According to DFT-r2SCAN, HfTi3V2Si4Ge2 (space group Pmm2) has an energy of formation of -0.39 eV per atom.

At the r²SCAN+SOC level, a neutral Ti-on-Ta antisite (next to 1 Ti and 7 W) in TiTa6W5 (space group Immm) (24-atom cell, from the pure elements) shows a defect formation energy of 0.36 eV.